Calculated properties

HfZrO4 (HZO) [Pc], Sb(Hf), M_tot = 1 μ_B at q = -2, M_tot = 0 μ_B at q = -3, metastable state at q = -3 | r2SCAN (remark: one charge is never the lowest (negative U); the same atoms are lower as another defect; the host also self-traps holes; such energies were too low in their lab check) | vertical optical emission energy, defect to valence band, charge -3 before capture 3.08 eV
hexagonal La2O3 [P-3m1], Si on La's site, net spin 1 μB at charge 0 and 0 μB at charge -1, in a metastable form at charge 0 | HSE06 (remark: one charge is never the lowest (negative U); the host also self-traps holes; such energies were too low in their lab check) | vertical optical emission energy, defect to valence band, charge -1 before capture 2.21 eV | E_abs for hole photoemission to the valence band from q = 0 (vertical) 4.91 eV
monoclinic zirconia [P2_1/c], Pt(Zr), spin magnetic moments of 1 and 0 μB in charge states +1 and 0, respectively | HISS (remark: such values missed their lab check) | vertical PL energy, conduction band electron captured by the defect at q = +1 3.70 eV | vertical optical ionization energy, electron to the conduction band, initial charge state 0 5.96 eV
monoclinic hafnium oxide [P2_1/c], V(O)-S(O), first O site 3-coordinate by Hf, mean 2.08 Å, second O site 3-coordinate by Hf, mean 2.08 Å, spin-only moments 1 μB (charge +3) and 0 μB (charge +2), charge +2 in a higher-lying local minimum | r2SCAN (remark: it has rearranged away from the named sites; one charge is never the lowest (negative U); such energies were too low in their lab check) | vertical PL energy, conduction band electron captured by the defect at q = +3 3.04 eV
hexagonal gallium nitride, Ca(Ga)-Be(Ga), spin magnetic moments of 1 and 0 μB in charge states -1 and -2, respectively | HISS (remark: the pair isn't bound at some charges; such values missed their lab check) | vertical PL energy, conduction band electron captured by the defect at q = -1 1.47 eV | vertical optical ionization energy, electron to the conduction band, initial charge state -2 3.02 eV | vertical optical emission energy, defect to valence band, charge -2 before capture 1.04 eV | E_abs for hole photoemission to the valence band from q = -1 (vertical) 2.58 eV
zinc-blende GaP [F-43m], interstitial H, net spin 1 μB at charge 0 and 0 μB at charge -1, in a metastable form at charge -1 | r2SCAN (remark: one charge is never the lowest (negative U); such energies were too low in their lab check) | vertical PL energy, conduction band electron captured by the defect at q = 0 0.29 eV | vertical optical ionization energy, electron to the conduction band, initial charge state -1 0.76 eV | vertical optical emission energy, defect to valence band, charge -1 before capture 1.09 eV | E_abs for hole photoemission to the valence band from q = 0 (vertical) 1.56 eV
anatase TiO2 [I41/amd], Mn on Ti's site, net spin 3 μB at charge 0 and 4 μB at charge -1 | r2SCAN (remark: the host also self-traps holes; such energies were too low in their lab check) | vertical optical emission energy, defect to valence band, charge -1 before capture 1.24 eV
wurtzite zinc oxide, As(O), spin magnetic moments of 2 and 1 μB in charge states +1 and 0, respectively | r2SCAN (remark: such energies were too low in their lab check) | vertical PL energy, conduction band electron captured by the defect at q = +1 0.21 eV | vertical optical ionization energy, electron to the conduction band, initial charge state 0 1.22 eV | E_abs for hole photoemission to the valence band from q = +1 (vertical) 1.05 eV
C (carbon) [Fd-3m], O(C), spin magnetic moments of 1 and 0 μB in charge states +1 and 0, respectively | HISS (remark: the spin is unsure; may be a broken-symmetry spin state; such values missed their lab check) | vertical PL energy, conduction band electron captured by the defect at q = +1 2.38 eV | vertical optical ionization energy, electron to the conduction band, initial charge state 0 4.66 eV | vertical optical emission energy, defect to valence band, charge 0 before capture 1.36 eV | E_abs for hole photoemission to the valence band from q = +1 (vertical) 3.64 eV
β-gallium oxide, V(O)-Be(Ga), with the Ga site 6-coordinated by O (⟨d⟩ = 2.00 Å) and the O site 3-coordinated by Ga (⟨d⟩ = 1.87 Å), net spin moment 1 μ_B at q = 0, 0 μ_B at q = -1, q = 0 metastable | DD-r2SCAN (remark: one charge is never the lowest (negative U); the host also self-traps holes; such values missed their lab check) | vertical optical emission energy, defect to valence band, charge -1 before capture 1.78 eV | E_abs for hole photoemission to the valence band from q = 0 (vertical) 4.67 eV
wurtzite aluminum nitride [P6_3mc], P(N), M_tot = 0 μ_B at q = +2, M_tot = 1 μ_B at q = +1, metastable state at q = +2 | HISS (remark: a lower electronic state was found; such values missed their lab check) | vertical PL energy, conduction band electron captured by the defect at q = +2 2.23 eV | E_abs for hole photoemission to the valence band from q = +2 (vertical) 4.39 eV
corundum (alumina), Te(O), M_tot = 1 μ_B at q = +3, M_tot = 0 μ_B at q = +2, metastable state at q = +2 | DD-r2SCAN (remark: one charge is never the lowest (negative U); such values missed their lab check) | vertical PL energy, conduction band electron captured by the defect at q = +3 3.83 eV | vertical optical ionization energy, electron to the conduction band, initial charge state +2 7.11 eV | vertical optical emission energy, defect to valence band, charge +2 before capture 3.04 eV | E_abs for hole photoemission to the valence band from q = +3 (vertical) 6.32 eV
zinc-blende ZnS [F-43m], Ni on Zn's site, net spin 2 μB at charge 0 and 1 μB at charge -1 | HSE06 (remark: such energies were too low in their lab check) | vertical PL energy, conduction band electron captured by the defect at q = 0 0.81 eV | vertical optical ionization energy, electron to the conduction band, initial charge state -1 1.32 eV | vertical optical emission energy, defect to valence band, charge -1 before capture 2.06 eV | E_abs for hole photoemission to the valence band from q = 0 (vertical) 2.57 eV
Si2N2O (disilicon dinitride oxide) [Cmc2_1], Cu(Si), spin magnetic moments of 3 and 2 μB in charge states 0 and -1, respectively | HSE06 (remark: such energies were too low in their lab check) | vertical PL energy, conduction band electron captured by the defect at q = 0 4.67 eV | vertical optical ionization energy, electron to the conduction band, initial charge state -1 6.08 eV | vertical optical emission energy, defect to valence band, charge -1 before capture 0.51 eV | E_abs for hole photoemission to the valence band from q = 0 (vertical) 1.93 eV
quartz (silica) [P3_221], V(O)-C(Si), M_tot = 0 μ_B at q = +2, M_tot = 1 μ_B at q = +1, metastable state at q = +1 | DD-r2SCAN (remark: one charge is never the lowest (negative U); an unsure charge correction; such values missed their lab check) | vertical PL energy, conduction band electron captured by the defect at q = +2 2.36 eV | vertical optical ionization energy, electron to the conduction band, initial charge state +1 7.44 eV | vertical optical emission energy, defect to valence band, charge +1 before capture 3.14 eV | E_abs for hole photoemission to the valence band from q = +2 (vertical) 8.22 eV
silicon-I, O(Si), spin magnetic moments of 0 and 1 μB in charge states 0 and -1, respectively | DD-r2SCAN (remark: it has rearranged away from the named sites; such values missed their lab check) | vertical PL energy, conduction band electron captured by the defect at q = 0 0.20 eV | vertical optical ionization energy, electron to the conduction band, initial charge state -1 0.47 eV | vertical optical emission energy, defect to valence band, charge -1 before capture 0.68 eV | E_abs for hole photoemission to the valence band from q = 0 (vertical) 0.95 eV
zinc blende gallium arsenide [F-43m], V(Ga)-Zn(Ga), spin magnetic moments of 2 and 1 μB in charge states 0 and -1, respectively | DD-r2SCAN (remark: the same atoms are lower as another defect; it has rearranged away from the named sites; such values missed their lab check) | vertical PL energy, conduction band electron captured by the defect at q = 0 0.22 eV | E_abs for hole photoemission to the valence band from q = 0 (vertical) 1.13 eV
beta-silicon nitride, Ti(Si)-Mg(Si), spin magnetic moments of 0 and 1 μB in charge states -2 and -3, respectively | DD-r2SCAN (remark: the pair isn't bound at some charges; such values missed their lab check) | vertical PL energy, conduction band electron captured by the defect at q = -2 0.76 eV | vertical optical ionization energy, electron to the conduction band, initial charge state -3 2.32 eV | vertical optical emission energy, defect to valence band, charge -3 before capture 4.63 eV | E_abs for hole photoemission to the valence band from q = -2 (vertical) 6.19 eV
bixbyite indium oxide [Ia-3], Au(In), on In bonded to 6 O at 2.19 Å on average, magnetization 1 μB per cell at charge +1 and 0 μB per cell at charge 0, not the lowest-energy form at charge +1 | HSE06 (remark: one charge is never the lowest (negative U); the host also self-traps holes; such energies were too low in their lab check) | vertical optical emission energy, defect to valence band, charge 0 before capture 0.25 eV | E_abs for hole photoemission to the valence band from q = +1 (vertical) 2.16 eV
cubic Y2O3 [Ia-3], Hf on Y's site, on the Y site with 6 O neighbours at a mean 2.28 Å, net spin 1 μB at charge 0 and 0 μB at charge -1, in a metastable form at charge -1 | r2SCAN (remark: a lower electronic state was found; one charge would lose its carrier to a band; the host also self-traps holes; such energies were too low in their lab check) | vertical optical emission energy, defect to valence band, charge -1 before capture 4.07 eV
HfSiO4 [I41/amd], N on O's site, net spin 1 μB at charge +2 and 0 μB at charge +1, in a metastable form at charge +1 | DD-r2SCAN (remark: one charge is never the lowest (negative U); the same atoms are lower as another defect; such values missed their lab check) | vertical PL energy, conduction band electron captured by the defect at q = +2 4.93 eV | vertical optical ionization energy, electron to the conduction band, initial charge state +1 7.67 eV | vertical optical emission energy, defect to valence band, charge +1 before capture 0.92 eV | E_abs for hole photoemission to the valence band from q = +2 (vertical) 3.65 eV